| Crystal | Space group | System | Method | Voronoi spin population of the atom [electrons] |
|---|---|---|---|---|
| diamond cubic Si | Fd-3m, cubic | interstitial C, charge +1, spin 1/2, about C2v symmetry, nucleus: Si with 4 Si at 2.29 to 2.36 Å, 3.39 Å from the atom with the most spin, mean of 2 alike | DD-PBE0 on HSE06 geometries | 0.037 |
| monoclinic HfO2 | - | vacant O site neighboring Ti at the Hf position, charge -2, spin 1, on the O site with 4 Hf at a mean 2.20 Å, about C1 symmetry, nucleus: Hf with 7 O at 2.08 to 2.27 Å, 3.39 Å from the atom with the most spin | r2SCAN on HSE06 geometries | 0.010 |